At the GAM level, F3O3Rb3Te [R3] (keeping the Cs3TeO3F3 lattice) shows a calculated smallest direct gap of 2.172 eV. At the HSE06+D3 level, triclinic tetrathiafulvalene (C6H4S4) shows a longest distance from S to its first shell of neighbours of 1.749 Å. At the DFT (r2SCAN) level, AgAs2Cs5 [R-3m] shows an elastic Debye temperature of 107.8 K. According to hybrid DFT (HSE06), Cs4K2PSb [P-6m2] (uniaxially strained by +1% along [0001]) has a calculated band gap of 0.69 eV. At the SevenNet-l3i5+D3(BJ) (machine-learned potential) level, C24H15F6O8PSe8 [P-1] shows a bulk modulus of 13 GPa. At the r2SCAN+D3(BJ) level, AuC6F5 [Cmcm] shows an onset of strong absorption (10 per μm) of 2.695 eV, a reflectance at 589 nm of 14.21 %, a refractive index at 589 nm of 2.210, an extinction coefficient at 589 nm of 0.000, a refractive index at 193 nm of 1.183 and an extinction coefficient at 193 nm of 0.503. At the PET-OMat-S (machine-learned potential) level, GeO4Si3Sr12 [Pm] (uniaxially strained by +1.5% along [001]) shows a volume of 26.4 Å³/atom. According to PET-OMAD-S (machine-learned potential), CHfIn2 [P63/mmc] (remark: doubtful: it relaxed to a cell whose proportions differ from the given one's by over 8%) has a formation energy of 0.75 eV/atom. At the DFT (r2SCAN) level, Sn6Ge5Si [P3m1] shows a formation energy of 0.13 eV/atom. At the DFT (r2SCAN) level, Bi2MgZn2 [P-3m1] shows a density of states within about 0.2 eV of the Fermi level of 0.178 states/eV per atom. At the DFT (PBEsol) level, cubic barium zirconate shows a bulk modulus of 163 GPa. According to DFT (r2SCAN), Mo8Nb [I4/mmm] (under biaxial strain of +1% in the (001) plane) has a density of states within about 0.2 eV of the Fermi level of 0.533 states/eV per atom, an energy relative to the unstrained cell of 5.144 meV/atom and a mean in-plane stress, positive in tension of 5.041 GPa.